Computed values

| Compound | Space group | Method | Result |
|---|---|---|---|
| hexagonal YZn$_2$Ga | P6$_3$/mmc, No. 194 | r²SCAN | electrons per atom (filled shells, Y 4d) 2.6; band centre from the Fermi level (filled shells, Y 4d) -2.67 eV; electrons per atom (filled shells, Zn 3d) 9.9; band centre from the Fermi level (filled shells, Zn 3d) -8.09 eV; electrons per atom (filled shells, Ga 4s) 1.3; band centre from the Fermi level (filled shells, Ga 4s) -7.29 eV |
| orthorhombic TaCuGaAl | Pmmm, No. 47 | r²SCAN | electrons per atom (filled shells, Ga 4p) 2.4; band centre from the Fermi level (filled shells, Ga 4p) -4.21 eV; electrons per atom (filled shells, Al 3p) 2.2; band centre from the Fermi level (filled shells, Al 3p) -4.36 eV |
| TlPSe2S | Immm | r2SCAN+rVV10 | electrons per atom (filled shells, Tl 6s) 1.9; band centre from the valence band top (filled shells, Tl 6s) -4.17 eV; electrons per atom (filled shells, Tl 6p) 0.9; electrons per atom (filled shells, P 3p) 2.9; electrons per atom (filled shells, Se 4p) 4.4; band centre from the valence band top (filled shells, Se 4p) -2.00 eV |
| CaAgAl | P-62m | r²SCAN | electrons per atom (filled shells, Ag 4d) 9.8; band centre from the Fermi level (filled shells, Ag 4d) -5.42 eV; electrons per atom (filled shells, Al 3p) 2.8; band centre from the Fermi level (filled shells, Al 3p) -2.33 eV |
| tetragonal Zr$_4$Ru$_5$Al | P4/mmm, No. 123 | r²SCAN | electrons per atom (filled shells, Zr 4d) 2.9; band centre from the Fermi level (filled shells, Zr 4d) -2.80 eV; electrons per atom (filled shells, Ru 4d) 7.4; band centre from the Fermi level (filled shells, Ru 4d) -2.52 eV; electrons per atom (filled shells, Al 3p) 2.0; band centre from the Fermi level (filled shells, Al 3p) -3.48 eV |
| pyrochlore Gd$_2$Mn$_2$O$_7$ | - | r2SCAN+U | electrons per atom (filled shells, Gd 5d) 1.1; band centre from the valence band top (filled shells, Gd 5d) -3.00 eV; electrons per atom (filled shells, Gd 4f) 7.1; band centre from the valence band top (filled shells, Gd 4f) -2.22 eV; electrons per atom (filled shells, Mn 3d) 4.8; band centre from the valence band top (filled shells, Mn 3d) -3.72 eV |
| Tl2InGaI4 | P2/m | r2SCAN+rVV10 | electrons per atom (filled shells, Ga 4s) 2.0; band centre from the valence band top (filled shells, Ga 4s) -4.18 eV; electrons per atom (filled shells, Ga 4p) 1.0; electrons per atom (filled shells, I 5p) 5.2; band centre from the valence band top (filled shells, I 5p) -2.63 eV |
| Ti2Ni5Pt | Pbam | r²SCAN | electrons per atom (filled shells, Ti 3d) 2.9; band centre from the Fermi level (filled shells, Ti 3d) -3.42 eV; electrons per atom (filled shells, Ni 3d) 8.8; band centre from the Fermi level (filled shells, Ni 3d) -2.64 eV; electrons per atom (filled shells, Pt 5d) 8.9; band centre from the Fermi level (filled shells, Pt 5d) -4.93 eV |